DFT results

With binary-encounter-Bethe (BEB) theory on Hartree-Fock orbitals with an ωB97M-V threshold, we obtain for gaseous FeCp(SiH3)(CO) (name: carbonyl(cyclopentadienyl)(silyl)iron) (remark: not checked against measurements; Hartree-Fock's electronic state may differ from DFT's) a σ_ion (total, electron impact, 50 eV) of 18.3 Å², a σ_ion (total, electron impact, 70 eV) of 19.6 Å², a σ_ion (total, electron impact, 100 eV) of 19.4 Å², a σ_ion (total, electron impact, 200 eV) of 16.0 Å², a σ_ion (total, electron impact, 500 eV) of 9.70 Å² and a σ_ion (total, electron impact, 1000 eV) of 5.98 Å².
With binary-encounter-Bethe (BEB) theory on Hartree-Fock orbitals with an ωB97M-V threshold, we obtain for gaseous RhCp(NMe3) (name: (cyclopentadienyl)(trimethylamine)rhodium) (remark: not checked against measurements; Hartree-Fock's electronic state may differ from DFT's) a σ_ion (total, electron impact, 50 eV) of 26.8 Å², a σ_ion (total, electron impact, 70 eV) of 28.3 Å², a σ_ion (total, electron impact, 100 eV) of 27.6 Å², a σ_ion (total, electron impact, 200 eV) of 22.1 Å², a σ_ion (total, electron impact, 500 eV) of 13.1 Å² and a σ_ion (total, electron impact, 1000 eV) of 7.94 Å².
With binary-encounter-Bethe (BEB) theory on Hartree-Fock orbitals with an ωB97M-V threshold, we obtain for gaseous Mo(OMe) (name: methoxomolybdenum) (remark: not checked against measurements; Hartree-Fock's electronic state may differ from DFT's) a σ_ion (total, electron impact, 50 eV) of 9.61 Å², a σ_ion (total, electron impact, 70 eV) of 10.1 Å², a σ_ion (total, electron impact, 100 eV) of 9.80 Å², a σ_ion (total, electron impact, 200 eV) of 7.88 Å², a σ_ion (total, electron impact, 500 eV) of 4.70 Å² and a σ_ion (total, electron impact, 1000 eV) of 2.87 Å².
With binary-encounter-Bethe (BEB) theory on Hartree-Fock orbitals with an ωB97M-V threshold, we obtain for gaseous InMe2 (name: dimethylindium) (remark: not checked against measurements) a σ_ion (total, electron impact, 50 eV) of 10.2 Å², a σ_ion (total, electron impact, 70 eV) of 10.7 Å², a σ_ion (total, electron impact, 100 eV) of 10.3 Å², a σ_ion (total, electron impact, 200 eV) of 8.17 Å², a σ_ion (total, electron impact, 500 eV) of 4.88 Å² and a σ_ion (total, electron impact, 1000 eV) of 3.00 Å².
With binary-encounter-Bethe (BEB) theory on Hartree-Fock orbitals with an ωB97M-V threshold, we obtain for gaseous Mo(OAc)2 (name: bis(acetato)molybdenum) (remark: not checked against measurements; Hartree-Fock's electronic state may differ from DFT's) a σ_ion (total, electron impact, 50 eV) of 15.9 Å², a σ_ion (total, electron impact, 70 eV) of 17.7 Å², a σ_ion (total, electron impact, 100 eV) of 18.0 Å², a σ_ion (total, electron impact, 200 eV) of 15.2 Å², a σ_ion (total, electron impact, 500 eV) of 9.36 Å² and a σ_ion (total, electron impact, 1000 eV) of 5.79 Å².
Calculations on gaseous Ta(OEt)3 (name: triethoxotantalum) with binary-encounter-Bethe (BEB) theory on Hartree-Fock orbitals with an ωB97M-V threshold (remark: not checked against measurements; Hartree-Fock's electronic state may differ from DFT's) yield a σ_ion (total, electron impact, 50 eV) of 24.1 Å², a σ_ion (total, electron impact, 70 eV) of 25.7 Å², a σ_ion (total, electron impact, 100 eV) of 25.3 Å², a σ_ion (total, electron impact, 200 eV) of 20.4 Å², a σ_ion (total, electron impact, 500 eV) of 12.2 Å² and a σ_ion (total, electron impact, 1000 eV) of 7.42 Å².
Calculations on gaseous AlH(SH) (name: hydrido(sulfanyl)aluminium) with binary-encounter-Bethe (BEB) theory on Hartree-Fock orbitals with an ωB97M-V threshold (remark: not checked against measurements) yield a σ_ion (total, electron impact, 50 eV) of 8.12 Å², a σ_ion (total, electron impact, 70 eV) of 7.95 Å², a σ_ion (total, electron impact, 100 eV) of 7.24 Å², a σ_ion (total, electron impact, 200 eV) of 5.22 Å², a σ_ion (total, electron impact, 500 eV) of 2.85 Å² and a σ_ion (total, electron impact, 1000 eV) of 1.67 Å².
Calculations on gaseous MoO2(Me-amd)2 (name: bis(N,N'-dimethylacetamidinato)dioxomolybdenum) with binary-encounter-Bethe (BEB) theory on Hartree-Fock orbitals with an ωB97M-V threshold (remark: not checked against measurements; Hartree-Fock's electronic state may differ from DFT's) yield a σ_ion (total, electron impact, 50 eV) of 30.6 Å², a σ_ion (total, electron impact, 70 eV) of 33.3 Å², a σ_ion (total, electron impact, 100 eV) of 33.2 Å², a σ_ion (total, electron impact, 200 eV) of 27.2 Å², a σ_ion (total, electron impact, 500 eV) of 16.4 Å² and a σ_ion (total, electron impact, 1000 eV) of 10.0 Å².
With binary-encounter-Bethe (BEB) theory on Hartree-Fock orbitals with an ωB97M-V threshold, we obtain for gaseous BF2(OH2) (name: aquadifluoroboron) (remark: not checked against measurements) a σ_ion (total, electron impact, 50 eV) of 4.76 Å², a σ_ion (total, electron impact, 70 eV) of 5.53 Å², a σ_ion (total, electron impact, 100 eV) of 5.83 Å², a σ_ion (total, electron impact, 200 eV) of 5.22 Å², a σ_ion (total, electron impact, 500 eV) of 3.38 Å² and a σ_ion (total, electron impact, 1000 eV) of 2.14 Å².
Calculations on gaseous TiF(OH) (name: fluoro(hydroxo)titanium) with binary-encounter-Bethe (BEB) theory on Hartree-Fock orbitals with an ωB97M-V threshold (remark: not checked against measurements; Hartree-Fock's electronic state may differ from DFT's) yield a σ_ion (total, electron impact, 50 eV) of 5.40 Å², a σ_ion (total, electron impact, 70 eV) of 6.03 Å², a σ_ion (total, electron impact, 100 eV) of 6.22 Å², a σ_ion (total, electron impact, 200 eV) of 5.45 Å², a σ_ion (total, electron impact, 500 eV) of 3.48 Å² and a σ_ion (total, electron impact, 1000 eV) of 2.19 Å².
With binary-encounter-Bethe (BEB) theory on Hartree-Fock orbitals with an ωB97M-V threshold, we obtain for gaseous Mo(C6H6)(CO)3 (name: (benzene)tricarbonylmolybdenum) (remark: not checked against measurements; Hartree-Fock's electronic state may differ from DFT's) a σ_ion (total, electron impact, 50 eV) of 23.5 Å², a σ_ion (total, electron impact, 70 eV) of 25.4 Å², a σ_ion (total, electron impact, 100 eV) of 25.2 Å², a σ_ion (total, electron impact, 200 eV) of 20.6 Å², a σ_ion (total, electron impact, 500 eV) of 12.4 Å² and a σ_ion (total, electron impact, 1000 eV) of 7.60 Å².
Calculations on gaseous SiF(NH2)2 (name: diamidofluorosilicon) with binary-encounter-Bethe (BEB) theory on Hartree-Fock orbitals with an ωB97M-V threshold (remark: not checked against measurements) yield a σ_ion (total, electron impact, 50 eV) of 7.79 Å², a σ_ion (total, electron impact, 70 eV) of 8.49 Å², a σ_ion (total, electron impact, 100 eV) of 8.49 Å², a σ_ion (total, electron impact, 200 eV) of 7.02 Å², a σ_ion (total, electron impact, 500 eV) of 4.26 Å² and a σ_ion (total, electron impact, 1000 eV) of 2.62 Å².
Calculations on gaseous SiMe(NMe2)3 (name: tris(dimethylamino)(methyl)silane) with binary-encounter-Bethe (BEB) theory on Hartree-Fock orbitals with an ωB97M-V threshold (remark: not checked against measurements) yield a σ_ion (total, electron impact, 50 eV) of 26.9 Å², a σ_ion (total, electron impact, 70 eV) of 28.7 Å², a σ_ion (total, electron impact, 100 eV) of 28.1 Å², a σ_ion (total, electron impact, 200 eV) of 22.3 Å², a σ_ion (total, electron impact, 500 eV) of 13.1 Å² and a σ_ion (total, electron impact, 1000 eV) of 7.94 Å².
Calculations on gaseous InMe(vinyl) (name: methyl(vinyl)indium) with binary-encounter-Bethe (BEB) theory on Hartree-Fock orbitals with an ωB97M-V threshold (remark: not checked against measurements) yield a σ_ion (total, electron impact, 50 eV) of 11.9 Å², a σ_ion (total, electron impact, 70 eV) of 12.4 Å², a σ_ion (total, electron impact, 100 eV) of 12.0 Å², a σ_ion (total, electron impact, 200 eV) of 9.52 Å², a σ_ion (total, electron impact, 500 eV) of 5.68 Å² and a σ_ion (total, electron impact, 1000 eV) of 3.48 Å².
With binary-encounter-Bethe (BEB) theory on Hartree-Fock orbitals with an ωB97M-V threshold, we obtain for gaseous SiH2Et (name: ethyldihydridosilicon) (remark: not checked against measurements) a σ_ion (total, electron impact, 50 eV) of 9.52 Å², a σ_ion (total, electron impact, 70 eV) of 9.80 Å², a σ_ion (total, electron impact, 100 eV) of 9.29 Å², a σ_ion (total, electron impact, 200 eV) of 7.08 Å², a σ_ion (total, electron impact, 500 eV) of 4.02 Å² and a σ_ion (total, electron impact, 1000 eV) of 2.40 Å².
With binary-encounter-Bethe (BEB) theory on Hartree-Fock orbitals with an ωB97M-V threshold, we obtain for gaseous Ni(CO)2(CNMe) (name: dicarbonyl(methyl isocyanide)nickel) (remark: not checked against measurements; its ionization threshold is unsure; Hartree-Fock's electronic state may differ from DFT's) a σ_ion (total, electron impact, 50 eV) of 12.0 Å², a σ_ion (total, electron impact, 70 eV) of 13.7 Å², a σ_ion (total, electron impact, 100 eV) of 14.2 Å², a σ_ion (total, electron impact, 200 eV) of 12.6 Å², a σ_ion (total, electron impact, 500 eV) of 8.24 Å² and a σ_ion (total, electron impact, 1000 eV) of 5.25 Å².